Computed values

formula & system & method & remark & saturation uptake per unit area, until sites run out or further molecules gain over 0.8 eV less than the first [molecules per nm²] \\
\hline
methylated amorphous SiO2 as a model for SiOCH, with 2.8 Si–CH3 nm⁻² and 1.4 OH nm⁻² & inhibitor layer of acetylacetone (enol) (bound by Hacac + OH* → C5H7O2* + H2O), A = 1.45 nm² per cell & HSE06-D3(BJ)//r2SCAN+rVV10 & r2SCAN+rVV10 missed its lab check on layers' densities and losses; another form might fill its gaps; one patch of a glass that a learned potential made; the slab may have a lower form; this layer may not form & 0.7 \\